With r2SCAN+U, we obtain for Mn4Ta2O9 (space group P-3c1, no. 165) a B/G of 2.83, a longitudinal sound velocity v_L of 5.84 km s⁻¹, a v_t of 2.86 km s⁻¹, a mean sound speed of 3.21 km s⁻¹, a θ_D of 421 K and a minimum phonon thermal conductivity of 1.2 W/mK.
Calculations on HoGaO3 (space group Pnma) with DFT-r2SCAN yield a B/G of 2.14, a longitudinal sound velocity v_L of 6.22 km s⁻¹, a v_t of 3.34 km s⁻¹, a mean sound speed of 3.73 km s⁻¹, a θ_D of 501 K and a minimum phonon thermal conductivity of 1.5 W/mK.
Calculations on MgRu2Si (space group Cmcm, no. 63) with DFT-r2SCAN (remark: metallic, and in good metals electrons carry most of the heat) yield a B/G of 2.07, a longitudinal sound velocity v_L of 6.01 km s⁻¹, a v_t of 3.25 km s⁻¹, a mean sound speed of 3.63 km s⁻¹, a θ_D of 447 K and a minimum phonon thermal conductivity of 1.2 W/mK.
Calculations on GaNbF6 (space group P312, no. 149) with DFT-r2SCAN yield a B/G of 3.47, a longitudinal sound velocity v_L of 2.21 km s⁻¹, a v_t of 1.01 km s⁻¹, a mean sound speed of 1.14 km s⁻¹, a θ_D of 130 K and a minimum phonon thermal conductivity of 0.35 W/mK.